Al-for-Si substitution at the Ru(0001)/Si-terminated CoSi2(111) CSL interface, A = 0.86 nm² per solute, coincidence lattice of 7:13 surface meshes, azimuthal rotation 5.2°, Ru strained by 2% and 2%
functional: RPBE
remark: the same calculation in r2SCAN missed its lab check; an idealized interface, with no sites tried inside the Ru; the conductor would break within itself first
Rice-Wang change in the work of separation per solute atom (negative if embrittling) (solute on the Ru fracture surface): 1.61 eV

cubic TiC [Fm-3m, no. 225], W(Ti), rich limits from the elemental reference phases or the onset of spontaneous vacancy formation, neglecting secondary compound phases
functional: PBEsol on r2SCAN geometries
remark: not checked against measurements
solution energy (Ti-rich, W from bulk W): -0.42 eV
solution energy (C-rich, W from bulk W): -1.09 eV

α-PbO2-type TiO2 with 2 Mg for Ti and 4 Ta for Ti in 12 formula units, lowest arrangement found, stress-free
functional: LDA
remark: the same calculation in r2SCAN+rVV10 missed its lab check; these methods wrongly put other TiO2 phases below rutile; the α-PbO2-type cell's phonons weren't tested
energy relative to the rutile phase: -22.4 meV per formula unit

orthorhombic Rb2Au3Tl [Pmma, no. 51], structure optimized with r2SCAN, axes chosen so that c > b > a
functional: PBEsol
product ρλ of resistivity and mean free path (constant mean free path, along a): 60.3 ×10⁻¹⁶ Ω m²
product ρλ of resistivity and mean free path (constant mean free path, along b): 115 ×10⁻¹⁶ Ω m²
product ρλ of resistivity and mean free path (constant mean free path, along c): 109 ×10⁻¹⁶ Ω m²
product ρλ of resistivity and mean free path (constant mean free path, from the conductivity's mean over directions): 87.2 ×10⁻¹⁶ Ω m²

amorphous Si3N4 with 4.3 NH2 and 4.3 NH per nm², ethanol adsorbed, 1.16 nm² cell, gas at 10 Pa
functional: transition-state theory on ωB97M-V//r2SCAN+rVV10
remark: not checked against measurements; one patch of a glass that a learned potential made; the slab has a lower form
log10 of the equilibrium fractional coverage by the intact molecule, ignoring reactions (250 °C): -4.9

Hf0.5Zr0.5O2, o-phase, Pbca, antipolar, σ = 0, single SQS configuration, Hf16Zr16O64
functional: r2SCAN+rVV10
volume per cation site: 33.26 Å³

gas-phase reaction CH2CHCHO → CH2CHCO + H
functional: rev-vdW-DF2//PBE0-D3(BJ)
reaction enthalpy at 298 K: 358.2 kJ/mol

hydrogen-terminated Ge(001)-2×1 surface, reaction H* + H* → H2(g) (recombinative desorption) at the two atoms of one dimer (Ge-H and Sn-H), lateral cell area of 2.56 nm²
functional: HSE06-D3(BJ)//r2SCAN+rVV10
remark: r2SCAN+rVV10 missed its lab check on barriers; a higher saddle may lie on the way; the surface rearranged as it relaxed
activation barrier: 1.85 eV
reverse barrier (from the adsorbed products): 0.91 eV